Simulation summary

Within r2SCAN on r2SCAN+rVV10 geometries, an F atom (bonded to C, and to Si of the surface) of intact adsorbed CF4 on clean (0001) surface of β-Si3N4 (areal coverage of 0.67 per square nanometer) (remark: the surface is metastable, as it has a lower form; at best metastable, as a reacted form is lower) is found to have a F Bader charge (ground state) of -0.70 e, a final-state partial charge on F from Bader analysis, including the charge of the core hole of 0.00 e and a Bader electrons gained by the adsorbate upon core-hole creation (overestimates the charge transfer) of 0.12.